DFT results

We ran DD-RSH-CAM on the v_S defect in AgInTeS [Cc, no. 9] and found that its trap level Et − Ev (2+/0) is 0.35 eV, its trap depth Ec − Et (2+/0) is 1.08 eV, its trap level Et − Ev (0/-) is 1.26 eV and its trap depth Ec − Et (0/-) is 0.18 eV.
We ran DD-RSH-CAM on the v_Se defect in Ag2In2TeSe3 [C2, no. 5] (site 2b at 0 0.76 0.5) (remark: further charges may be stable) and found that its trap level Et − Ev (2+/0) is 0.41 eV, its trap depth Ec − Et (2+/0) is 0.85 eV, its trap level Et − Ev (0/-) is 1.18 eV and its trap depth Ec − Et (0/-) is 0.08 eV.
When the Nd_W defect in orthorhombic WO3 [Pbcn, no. 60] is calculated with DFT-HSE06 (remark: 4f levels left out), the trap level Et − Ev (-/3-) is 1.56 eV and the trap depth Ec − Et (-/3-) is 1.32 eV.
When a nearest-neighbor F_O–F_i pair in α-quartz SiO2 is calculated with DFT-HSE06, the trap level Et − Ev (0/2-) is 7.07 eV and the trap depth Ec − Et (0/2-) is 0.71 eV.
When the In_Cd defect in HgCdO2 [C2/m, no. 12] is calculated with r2SCAN with HSE06 band edges (remark: The perfect crystal gains by a distortion that a defect or a carrier set off in another calculation, so it is probably unstable at 0 K, and these numbers are for the undistorted form), the trap level Et − Ev (+/0) is 1.86 eV and the trap depth Ec − Et (+/0) is 0.07 eV.
When a nearest-neighbor F_O–v_Si pair in hafnon (HfSiO4) is calculated with PBE0 (remark: the host may rearrange around F_O–v_Si(0); F_O–v_Si can rearrange into a lower defect), the trap level Et − Ev (0/3-) is 3.18 eV.
When the v_Te defect in HgCdTeSe [R3m, no. 160] is calculated with r2SCAN+rVV10 with HSE06 band edges (remark: further charges may be stable), the trap level Et − Ev (2+/0) is 0.08 eV and the trap depth Ec − Et (2+/0) is 0.32 eV.
When the Ni_Al defect in La3BeAlS7 [P63, no. 173] is calculated with DFT-HSE06, the trap level Et − Ev (2-/3-) is 2.64 eV and the trap depth Ec − Et (2-/3-) is 0.37 eV.
We ran DD-RSH-CAM on the Cd_Te defect in Mg3CdTe4 [P-43m, no. 215] (remark: further charges may be stable) and found that its trap level Et − Ev (4+/2+) is 0.36 eV, its trap depth Ec − Et (4+/2+) is 2.98 eV, its trap level Et − Ev (2+/+) is 1.93 eV, its trap depth Ec − Et (2+/+) is 1.41 eV, its trap level Et − Ev (+/0) is 2.01 eV and its trap depth Ec − Et (+/0) is 1.33 eV.
We ran r2SCAN+rVV10 with HSE06 band edges on the Cu_i defect in monoclinic As2Se3 [P21/c, no. 14] and found that its trap level Et − Ev (+/-) is 1.60 eV and its trap depth Ec − Et (+/-) is 0.40 eV.
We ran DFT-HSE06 on the H_i defect in TeO2 [Fdd2, no. 43] and found that its trap level Et − Ev (+/-) is 3.03 eV and its trap depth Ec − Et (+/-) is 1.37 eV.
When the F_O defect in Ca4AsPO [I4mm, no. 107] is calculated with DFT-HSE06, the trap level Et − Ev (+/0) is 2.03 eV and the trap depth Ec − Et (+/0) is 0.00 eV.
When the Mo_C defect in 4H-SiC [P63mc, no. 186] (site 2b at 1/3 2/3 0.44) is calculated with r2SCAN with HSE06 band edges (remark: further charges may be stable), the trap level Et − Ev (0/-) is 3.02 eV and the trap depth Ec − Et (0/-) is 0.12 eV.
We ran DD-RSH-CAM on Si on Al's site in GaAlP2 [R3m] and found that its trap level Et − Ev (+/0) is 2.32 eV and its trap depth Ec − Et (+/0) is 0.05 eV.
When the v_S defect in BiPS4 [Ibca, no. 73] (site 16f at 0.1 0.11 0.5) is calculated with DD-RSH-CAM (remark: further charges may be stable), the trap level Et − Ev (2+/0) is 1.43 eV and the trap depth Ec − Et (2+/0) is 1.09 eV.
When the Al_Si defect in Hg2GeSiAs4 [I-4, no. 82] is calculated with r2SCAN+rVV10 with HSE06 band edges, the trap level Et − Ev (0/-) is 0.04 eV and the trap depth Ec − Et (0/-) is 0.05 eV.
When the Na_Ca defect in LiCaYBr6 [P-31c, no. 163] is calculated with r2SCAN+rVV10 with HSE06 band edges (remark: further charges may be stable), the trap level Et − Ev (0/-) is 1.09 eV and the trap depth Ec − Et (0/-) is 4.13 eV.
We ran DD-RSH-CAM on the Li_Zn defect in Ba2ZnSb2 [Ibam, no. 72] and found that its trap level Et − Ev (0/-) is 0.02 eV and its trap depth Ec − Et (0/-) is 0.85 eV.
When the v_O defect in BaBPO5 [P3221, no. 154] (site 3b at 0.96 0 1/6) is calculated with r2SCAN with HSE06 band edges (remark: further charges may be stable), the trap level Et − Ev (2+/0) is 3.60 eV and the trap depth Ec − Et (2+/0) is 3.93 eV.
When interstitial Te in LaBi3Te6 [P21/m] is calculated with DFT-HSE06, the trap level Et − Ev (2+/0) is 0.33 eV and the trap depth Ec − Et (2+/0) is 0.80 eV.
We ran r2SCAN with HSE06 band edges on the Mn_Li defect in tetragonal LiBO2 (remark: further charges may be stable) and found that its trap level Et − Ev (0/2-) is 7.50 eV, its trap depth Ec − Et (0/2-) is 1.71 eV, its trap level Et − Ev (2-/3-) is 8.25 eV, its trap depth Ec − Et (2-/3-) is 0.96 eV, its trap level Et − Ev (3-/4-) is 8.50 eV and its trap depth Ec − Et (3-/4-) is 0.72 eV.
We ran DFT-HSE06 on F on Se's site in Sc2SeS2 [Immm] and found that its trap level Et − Ev (+/0) is 2.11 eV and its trap depth Ec − Et (+/0) is 0.02 eV.
When the v_Ge defect in NbRhGe [F-43m, no. 216] is calculated with r2SCAN with HSE06 band edges (remark: further charges may be stable), the trap level Et − Ev (2+/+) is 0.69 eV, the trap depth Ec − Et (2+/+) is 0.66 eV, the trap level Et − Ev (+/0) is 0.84 eV and the trap depth Ec − Et (+/0) is 0.51 eV.
We ran DFT-HSE06 on the Te_Zn defect in ZnBeTe2 [Pmn21, no. 31] and found that its trap level Et − Ev (2+/+) is 0.17 eV, its trap depth Ec − Et (2+/+) is 2.45 eV, its trap level Et − Ev (+/0) is 0.47 eV, its trap depth Ec − Et (+/0) is 2.16 eV, its trap level Et − Ev (0/-) is 1.53 eV and its trap depth Ec − Et (0/-) is 1.10 eV.